DFT results

Calculations on ordered Hf$_{0.5}$Zr$_{0.5}$O$_2$ (Pmmn, No. 59) (+3% uniaxial deformation along [010]) with DFT-PBEsol yield a computed E$_g$^dir of 3.958 eV. Calculations on AlSrEu$_2$P$_3$ (Cmce, No. 64) with PBE+U yield a maximum local spin moment of 6.730 μB.